Simulation summary

Se in C2/m / rVV10 / density of states within about 0.2 eV of the Fermi level 0.594 states/eV per atom / mean Fermi velocity 6.116 10⁵ m/s
TiMo5Sb2 in P-4m2, on the lattice of TiV5Sb2 / DFT (r2SCAN) / density of states within about 0.2 eV of the Fermi level 0.480 states/eV per atom
Sn2TiO4 in P-3m1 / CAM-B3LYP (remark: without LO-TO splitting) / highest zone-center phonon 745 cm⁻¹
CaPb2F6 in Immm / SevenNet-0 (machine-learned potential) / shear modulus (Hill average) 23.65 GPa / Young's modulus (Hill average) 63.23 GPa / Poisson's ratio (Hill average) 0.337 / longitudinal speed of sound in a polycrystal 3.887 km/s / transverse speed of sound in a polycrystal 1.930 km/s / elastic Debye temperature 253.2 K
La2CaTiO6 in R-3 / MACE-MPA-0 (machine-learned potential) / formation energy -3.43 eV per atom
AuAlSeS in Pma2 / r2SCAN+D3(BJ) / formation energy -0.74 eV per atom
Hf2S in P63/mmc, +2.4% uniaxial strain along [11-20] / HSE03 / volume 19.6 Å³ per atom
Hf2Sn in P6_3/mmc / DFT-PBEsol / formation energy -0.36 eV per atom